crystal	system	theory	remark	result
surface reaction Al(CH3)2Cl2* + Ti(CH3)Cl2* ⟶ Ti(CH3)2Cl2* + Al(CH3)Cl2* on the Al-terminated Al3Ti(110) slab	-	r²SCAN+rVV10//rev-vdW-DF2	this method puts whole depositions too far uphill; may include the slab's own magnetism	energy change of the surface reaction, each species adsorbed on its own -0.64 eV
decomposition of Al(N(CH3)2)2* to Al(N(CH3)2)* and N(CH3)2* on the Al/Ir-terminated (110) surface of IrAl	-	rev-vdW-DF2	this method puts whole depositions too far uphill	energy change of the surface reaction, each species adsorbed on its own 0.54 eV
CH2C(C)CHC* → CH2CCHC* + C* on O-precovered Ru(0001) (9.8 O/nm²)	supercell area of 1.02 nm²	RPBE//rev-vdW-DF2	not checked against measurements; the layer rearranges into a higher form than its reference, and a lower one may exist	energy change of the surface reaction, each species adsorbed on its own 1.15 eV
the reaction CH* + O* → OH* + C* on Rh(211)	-	rev-vdW-DF2	not checked against measurements	energy change of the surface reaction, each species adsorbed on its own -0.27 eV
adsorbate-free amorphous HfO2	reaction MoO2Cl2 → MoO2Cl* + Cl* at a full inhibitor layer of butanethiol (bound by BuSH → C4H9S* + H*; 0.8 per nm²), surface cell area 1.19 nm²	optB88-vdW//r²SCAN+rVV10	not checked against measurements; one patch of a glass that a learned potential made	final-state energy with products adsorbed, relative to reactants at infinite separation -2.29 eV
reaction TiCpCl2* + AlH3Cl* → TiHCpCl2* + AlH2Cl* on Al-terminated γ-TiAl(110)	-	r²SCAN+rVV10//rev-vdW-DF2	this method puts whole depositions too far uphill; the energy of spin polarization is rev-vdW-DF2's; a bond is so stretched that an adsorbate may be little more than its pieces; the slab's lower magnetic state isn't used	energy change of the surface reaction, each species adsorbed on its own -0.06 eV
OH-covered wurtzite CoO(0001) (5.7 bridging OH/nm²) as a model for the native oxide on Co	reaction [C6H6N]* + HfCl4 → Cl* + [C6H6N]HfCl3* at a full inhibitor layer of aniline (bound by aniline + OH* → C6H6N* + H2O; 3.6 per nm²), less one molecule per cell,, surface cell area 1.40 nm²	optB88-vdW//r²SCAN+rVV10	not checked against measurements; this method nearly closes the oxide's gap	final-state energy with products adsorbed, relative to reactants at infinite separation -2.04 eV; energy of the separated products relative to the separated reactants 0.02 eV
reaction Rh(Cp)* → Rh(cyclo[CCHCHCHCH])* + H* on Al/Rh-terminated RhAl(110)	-	rev-vdW-DF2	this method puts whole depositions too far uphill	energy change of the surface reaction, each species adsorbed on its own 0.70 eV
clean W(110)	reaction MoCl5 → MoCl4* + Cl* at a full inhibitor layer of 1,3-dimethylimidazol-2-ylidene (bound by IMe → C5H7N2* + ½ H2; 3.4 per nm²), surface cell area 1.48 nm²	optB88-vdW//r²SCAN+rVV10	not checked against measurements; the inhibitors move aside, over an unknown barrier	final-state energy with products adsorbed, relative to reactants at infinite separation -2.98 eV
bare TiN(100)	reaction RuO4 → RuO3* + O* at a full inhibitor layer of acetylacetone (enol) (bound by Hacac → C5H7O2* + ½ H2; 3.4 per nm²), 1.78 nm² cell	rev-vdW-DF2//r²SCAN+rVV10	not checked against measurements	final-state energy with products adsorbed, relative to reactants at infinite separation -2.24 eV
reaction Al(CH3CH(CH2)CH3)2(iPr-amd)* → Al(CH3CH(CH2)CH3)2* + iPr-amd* on Al/Ni-terminated NiAl(110)	iPr-amd: N,N'-diisopropylacetamidinate	RPBE//rev-vdW-DF2	this method puts whole depositions too far uphill	energy change of the surface reaction, each species adsorbed on its own 0.46 eV
Si0.5Ge0.5(100)-(2×1), with one Cl on each dimer atom	etch step (*Ge)(*Si)SiCl2 + HCl(g) → (*Si)SiCl3 + *GeH (HCl breaking the Si-Ge back bond; once the site has reacted with 1 HCl), 1.22 nm² supercell	RPBE//r²SCAN+rVV10	not checked against measurements; includes the strain of a crowded layer; one random arrangement of the alloy; other bonds change too	ΔE_rxn (separated reactants → product) 1.29 eV
elementary step SiBr2I2* + * → SiBrI2* + Br* on C54-TiSi2(111) with Si termination	-	optB88-vdW//rev-vdW-DF2	not checked against measurements	energy change of the surface reaction, each species adsorbed on its own -1.04 eV
fragmentation of adsorbed SiBr2CH3 into CH3 and SiBr2 adspecies on Si-terminated t-WSi2(112)	-	RPBE//rev-vdW-DF2	not checked against measurements	energy change of the surface reaction, each species adsorbed on its own -0.09 eV
surface decomposition of SiH2I2* to SiHI2* + H* on the Si termination of Mo3Si(110)	-	rev-vdW-DF2	not checked against measurements	energy change of the surface reaction, each species adsorbed on its own -0.21 eV
bond scission of adsorbed CH3NH that gives CH2NH* and H* on nickel (111)	-	RPBE//rev-vdW-DF2	not checked against measurements	energy change of the surface reaction, each species adsorbed on its own 0.34 eV
bond scission in SiICH3* yielding SiCH3* + I* on Si-terminated TiSi(210) (axes chosen so that b < c < a)	-	optB88-vdW//rev-vdW-DF2	not checked against measurements	energy change of the surface reaction, each species adsorbed on its own 0.18 eV
a-SiO2 with an OH site density of 4.1 sites/nm²	reaction O-H* + RuO4 → O-RuO3(OH)*, surface cell area 1.45 nm²	HSE06-D3(BJ)//r²SCAN+rVV10	not checked against measurements; its electronic state is in doubt; one patch of a glass that a learned potential made; the slab has a lower form	final-state energy with products adsorbed, relative to reactants at infinite separation 0.64 eV
Al(N(CH3)2)F* → AlF* + N(CH3)2* on the Al/Co-terminated CoAl(110) surface	-	optB88-vdW//rev-vdW-DF2	this method puts whole depositions too far uphill	energy change of the surface reaction, each species adsorbed on its own 0.25 eV
reaction CoCp2* → Co(Cp)* + (Cp)* on Co(0001)	-	rev-vdW-DF2	this method puts whole depositions too far uphill	energy change of the surface reaction, each species adsorbed on its own -1.57 eV
the reaction CH2C* → CH2* + C* on Si-terminated MnP-type RhSi(011) (axes b < a < c)	-	rev-vdW-DF2	not checked against measurements	energy change of the surface reaction, each species adsorbed on its own 1.02 eV
conversion of adsorbed Ir(CH2CHCH2)(CO)3 and adsorbed oxygen into adsorbed Ir(CH2CHCH2)(CO)2 and adsorbed CO2 on Ir(111)	-	r²SCAN+rVV10//rev-vdW-DF2	this method puts whole depositions too far uphill; a bond is so stretched that an adsorbate may be little more than its pieces; a ligand is bound by another atom than usual	energy change of the surface reaction, each species adsorbed on its own 0.18 eV
surface reaction Al(C2H5)2* + Ta(CH3)3Cl2* ⟶ Al(C2H5)2Cl* + Ta(CH3)3Cl* on the Al-terminated Al3Ta(110) slab	-	rev-vdW-DF2	this method puts whole depositions too far uphill; an adsorbed state has a lower form, perhaps behind a barrier	energy change of the surface reaction, each species adsorbed on its own -2.28 eV
otherwise clean Si(001)-2×1	reaction SiHCl2* → SiCl2* + H* (decomposition of an adsorbed fragment; the group's H moves to a surface Si atom that is three or more bonds from its site, and its Si atom bonds to a surface Si atom that is two bonds from its site) at the two atoms of one dimer (Si-SiHCl2 and Si-H), 2.36 nm² cell	HSE06-D3(BJ)//r²SCAN+rVV10	not checked against measurements	reaction energy ΔE -0.91 eV
elementary step CpAl(CH3CH(CH2)CH3)2* → CpAl(CH3CH(CH2)CH3)* + CH3CH(CH2)CH3* over Al3Sc(111) with mixed Al/Sc termination	-	optB88-vdW//rev-vdW-DF2	this method puts whole depositions too far uphill	energy change of the surface reaction, each species adsorbed on its own -0.08 eV
cyclo[CCHCH(O)CHCHCH](ads) + O(ads) → cyclo[CCCH(O)CHCHCH](ads) + OH(ads) on Mo(321)	-	optB88-vdW//rev-vdW-DF2	not checked against measurements	energy change of the surface reaction, each species adsorbed on its own -0.09 eV
chlorinated (0001) face of α-phase Al2O3 with surface densities of 5.1 nm⁻² for terminal Cl and 5.1 nm⁻² for μ-OH	etch step *AlCl + HCl(g) → *AlCl-Cl + H (on 1 Cl) (HCl splitting its H-Cl bond), cell area 1.37 nm²	HSE06-D3(BJ)//r²SCAN+rVV10	not checked against measurements; other bonds change too; the product isn't quite the equation's	ΔE (separated reactants → product) -0.21 eV
elementary step SiHF* → SiF* + H* on the Si-terminated (011) surface of PtSi (axes b < a < c)	-	optB88-vdW//rev-vdW-DF2	not checked against measurements	energy change of the surface reaction, each species adsorbed on its own -0.38 eV
bond scission of adsorbed H2O that gives OH* and H* on copper (111)	-	RPBE//rev-vdW-DF2	not checked against measurements	energy change of the surface reaction, each species adsorbed on its own 0.31 eV
SiF2CH3(ads) → CH3(ads) + SiF2(ads) on IrSi(011) with Si termination, axes b < a < c	-	optB88-vdW//rev-vdW-DF2	not checked against measurements	energy change of the surface reaction, each species adsorbed on its own -0.51 eV
dissociation of adsorbed Mo(NH)F5 into adsorbed Mo(NH)F4 and F on Mo/N-terminated β-Mo2N(001)	-	rev-vdW-DF2	this method puts whole depositions too far uphill	energy change of the surface reaction, each species adsorbed on its own -2.21 eV
the reaction SiCl3CH3* → SiCl2CH3* + Cl* on Si-terminated NbSi2(10-12)	-	rev-vdW-DF2	not checked against measurements	energy change of the surface reaction, each species adsorbed on its own -0.92 eV